Simulation summary

rhombohedral BaSrMgPd(112̄0) surface in No. 160, 4.6 Å film by r²SCAN → density of states within about 0.2 eV of the Fermi level 0.495 states/eV per atom
tetragonal SrCuGe in No. 109 by GGA-PBEsol → density of states within about 0.2 eV of the Fermi level 0.465 states/eV per atom
cubic Mg₂RhAu(1 1 0) surface in No. 225, 8.9 Å film by LDA → density of states within about 0.2 eV of the Fermi level 0.466 states/eV per atom
rhombohedral TiCrC(112̄0) surface in No. 160, 8.9 Å film by r²SCAN → density of states within about 0.2 eV of the Fermi level 0.627 states/eV per atom
Sc2Te, (100) film, about 8 Å thick, with Hf for the outermost Sc by vdW-DF3-opt1 → density of states within about 0.2 eV of the Fermi level 1.394 states/eV per atom
hexagonal Pd₃In in No. 194 by HSE06 → density of states within about 0.2 eV of the Fermi level 0.321 states/eV per atom
tetragonal GaSb(1 0 0) surface in No. 119, 5.5 Å film by vdW-DF3-opt2 (remark: doubtful) → density of states within about 0.2 eV of the Fermi level 0.407 states/eV per atom
tetragonal V₇Ge(1 0 0) surface in No. 139, 10.5 Å film by r²SCAN → density of states within about 0.2 eV of the Fermi level 1.270 states/eV per atom
monoclinic Ge₃Se₄ in No. 12 by PBEsol+D3(BJ) → density of states within about 0.2 eV of the Fermi level 0.367 states/eV per atom
cubic La₆NiSn₂(1 1 1) surface in No. 225, 11.7 Å film by GGA-PBEsol → density of states within about 0.2 eV of the Fermi level 1.391 states/eV per atom
Sc6Ga2N in Fm-3m, (111) surface, 15.0 Å film by SOGGA → density of states within about 0.2 eV of the Fermi level 1.012 states/eV per atom
rhombohedral NiB₄ in No. 166 by GGA-PBEsol → density of states within about 0.2 eV of the Fermi level 0.176 states/eV per atom, shear modulus (Hill average) 165.7 GPa, Young's modulus (Hill average) 410.6 GPa, elastic constant C11 404.4 GPa, elastic constant C12 134.3 GPa, elastic constant C13 189.2 GPa
Hf6VAs2 in P-62m, (10-10) surface, 12.7 Å film by r²SCAN → density of states within about 0.2 eV of the Fermi level 0.825 states/eV per atom
rhombohedral PdAuIn in No. 166 by LDA → density of states within about 0.2 eV of the Fermi level 0.425 states/eV per atom
tetragonal Zr₅MnSb₂(1 0 1) surface in No. 140, 12.2 Å film by MS-PBEl (remark: doubtful) → density of states within about 0.2 eV of the Fermi level 0.892 states/eV per atom, spin polarisation near the Fermi level 10.40 %, largest spin moment on one atom 2.317 μB
tetragonal TaCoNi(1 0 0) surface in No. 107, 7.8 Å film by LDA → density of states within about 0.2 eV of the Fermi level 0.824 states/eV per atom, spin polarisation near the Fermi level -22.52 %, largest spin moment on one atom 0.694 μB
orthorhombic LaGa₂Al₄(1 0 0) surface in No. 65, 8.5 Å film by GGA-PBEsol → density of states within about 0.2 eV of the Fermi level 0.510 states/eV per atom
HfNi3Ge2 in P63/mmc, (10-10) surface, 7.0 Å film by GGA-PBEsol → density of states within about 0.2 eV of the Fermi level 0.651 states/eV per atom
Pd₂Au₂Bi, (100) thin film, about 14 Å thick (on the ordered crystal's own axes), with Ag for the outermost Au by GGA-PBEsol → density of states within about 0.2 eV of the Fermi level 0.514 states/eV per atom
triclinic CrAu₈Ag₂(0 0 1) surface in No. 2, 15.1 Å film by r²SCAN (remark: not the ground state) → density of states within about 0.2 eV of the Fermi level 0.304 states/eV per atom, spin polarisation near the Fermi level 14.02 %, largest spin moment on one atom 3.913 μB
VIr₈, (110) thin film, about 11 Å thick ({100} on the underlying cubic axes), with Co for the outermost Ir by SOGGA → density of states within about 0.2 eV of the Fermi level 1.282 states/eV per atom, spin polarisation near the Fermi level -32.11 %, largest spin moment on one atom 1.404 μB
La3In2Ga2 in C2/m, (010) surface, 6.2 Å film by r²SCAN → density of states within about 0.2 eV of the Fermi level 0.830 states/eV per atom
tetragonal AgCu₇(1 1 0) surface in No. 123, 7.4 Å film by LDA (remark: doubtful) → density of states within about 0.2 eV of the Fermi level 0.373 states/eV per atom
AuCu2 in I4/mmm, (110) surface, 8.6 Å film by r²SCAN → density of states within about 0.2 eV of the Fermi level 0.289 states/eV per atom
Hf4Zr2CN5 in C2/m, (010) surface, 9.6 Å film by GGA-PBEsol → density of states within about 0.2 eV of the Fermi level 0.373 states/eV per atom
SrAu3Si2 in C2/m, (100) surface, 21.9 Å film by rev-vdW-DF2 → density of states within about 0.2 eV of the Fermi level 0.329 states/eV per atom
Sc3Ru2Ir, (10-10) film, about 8 Å thick ({211} on the underlying cubic axes), with Rh for the outermost Ir by r²SCAN → density of states within about 0.2 eV of the Fermi level 0.532 states/eV per atom
tetragonal Co₂Ni₃(1 1 0) surface in No. 139, 5.2 Å film by r²SCAN → density of states within about 0.2 eV of the Fermi level 1.008 states/eV per atom, spin polarisation near the Fermi level -72.94 %, largest spin moment on one atom 2.101 μB
orthorhombic Ta₁₁Ru(0 0 1) surface in No. 71, 6.9 Å film by HSE06 → density of states within about 0.2 eV of the Fermi level 0.923 states/eV per atom
tetragonal TbIrSi₃(1 0 0) surface in No. 107, 8.3 Å film by GGA-PBEsol → density of states within about 0.2 eV of the Fermi level 1.699 states/eV per atom, spin polarisation near the Fermi level -73.82 %, largest spin moment on one atom 5.847 μB
cubic Te(0 0 1) surface in No. 221, 9.7 Å film by HSE06 (remark: doubtful) → density of states within about 0.2 eV of the Fermi level 0.542 states/eV per atom
rhombohedral ScRh₄Ga₃ in No. 166 by HSEsol → density of states within about 0.2 eV of the Fermi level 0.203 states/eV per atom